Calculated properties

compound, symmetry, case, theory, remark, result
Ni5Pt, P-6m2, -0.75% biaxial strain parallel to (0001), HSEsol, -, DOS near EF (about ±0.2 eV) 0.323 states/eV per atom; spin polarisation near the Fermi level -30.91 %; highest spin magnetic moment among all atomic sites 1.112 Bohr magnetons
MgSiZr2, P4/mmm, -, MS2, -, DOS near EF (about ±0.2 eV) 0.848 states/eV per atom; average electron speed at the Fermi level 3.675 10⁵ m/s
C2GeHf4Zn, P-6m2, constrained to the Hf4AuGeC2 lattice, PBEsol, "doubtful: the average over energy may be far from the value at the Fermi level itself, and can even change the other way", DOS near EF (about ±0.2 eV) 0.466 states/eV per atom
B4N3As, P3m1, +2.4% biaxial strain in the (0001) plane, HSE06, -, DOS near EF (about ±0.2 eV) 0.048 states/eV per atom
PtV5, Cmmm, -, rev-vdW-DF2, -, DOS near EF (about ±0.2 eV) 0.862 states/eV per atom
GeIrMo, Imma, -, r2SCAN, -, DOS near EF (about ±0.2 eV) 0.520 states/eV per atom; direction-averaged Drude plasma frequency 4.323 eV; (ρλ)_avg over directions 13.39 10⁻¹⁶ Ω m²
PSi, I4mm, constrained to the GeP lattice, HSE06, -, DOS near EF (about ±0.2 eV) 0.179 states/eV per atom; average electron speed at the Fermi level 16.38 10⁵ m/s
Nb2Pd, I4/mcm, "-2.4% biaxial strain in the (001) plane, other dimensions held", r2SCAN, -, DOS near EF (about ±0.2 eV) 1.019 states/eV per atom; ΔE vs. the undeformed cell 29.92 meV atom⁻¹; average in-plane stress (tensile positive) -12.20 GPa
B20 PtAl, P213, +0.8% biaxial strain in the (111) plane, HSE06, -, DOS near EF (about ±0.2 eV) 0.157 states/eV per atom; ΔE vs. the undeformed cell 1.833 meV atom⁻¹; average in-plane stress (tensile positive) 2.552 GPa
AgTi2, I4/mmm, under uniaxial strain of -1% in the [001] direction, LDA, -, DOS near EF (about ±0.2 eV) 0.692 states/eV per atom; average electron speed at the Fermi level 3.267 10⁵ m/s
1T-SiTe2, -, "ε = +2% along [11-20], all other strain components zero", rVV10, doubtful, DOS near EF (about ±0.2 eV) 0.538 states/eV per atom
GeNbSiTa, Pmm2, -, HSE03, -, DOS near EF (about ±0.2 eV) 0.340 states/eV per atom; average electron speed at the Fermi level 6.642 10⁵ m/s; arithmetic mean of the Voigt and Reuss shear moduli 65.60 GPa; Young's modulus E in the Hill approximation 175.5 GPa; Poisson's ratio from the Hill-averaged bulk and shear moduli 0.338; polycrystalline longitudinal sound velocity 5.297 km/s
CoAgTe4, P2/m, at 1.5 GPa, r2SCAN, -, DOS near EF (about ±0.2 eV) 0.424 states/eV per atom
CaCo2As2, P-3m1, -, PBEsol, -, DOS near EF (about ±0.2 eV) 0.803 states/eV per atom
Nb2RhV, P4/mmm, +4.5% biaxial strain parallel to (001), PBEsol, -, DOS near EF (about ±0.2 eV) 0.971 states/eV per atom; average electron speed at the Fermi level 3.033 10⁵ m/s; ΔE vs. the undeformed cell 56.72 meV atom⁻¹; average in-plane stress (tensile positive) 12.32 GPa
L12 TiAl3, Pm-3m, +1% uniaxial strain along [110], HSE06, -, DOS near EF (about ±0.2 eV) 0.496 states/eV per atom; average electron speed at the Fermi level 5.808 10⁵ m/s; ΔE vs. the undeformed cell 0.843 meV atom⁻¹; axial stress under uniaxial loading (tensile positive) 1.794 GPa